Calculated properties

formula; system; theory; internal Cl-Si bond length of the adsorbate [Å]
adsorbed SiCl4 on the Si-terminated tetragonal-phase MoSi2(112) slab with a preadsorbed N(CH3)2 coverage of 4.0 nm⁻²; surface cell area 1.24 nm²; rev-vdW-DF2; 2.04